compound & symmetry & case & theory & d$_{min}$(P–N), q = +3 [Å] & d$_{min}$(P–N), q = +1 [Å] & d$_{min}$(P–C), q = 0 [Å] & d$_{min}$(P–C), q = -1 [Å] & d$_{min}$(P–C), q = -2 [Å] & d$_{min}$(P–C), q = -3 [Å] \\
\hline
Si$_{2}$CN$_{4}$ & No. 41 & phosphorus at an interstitial site & HSE06 & 1.80 & 1.75 & 1.76 & 1.80 & 1.85 & 1.87 \\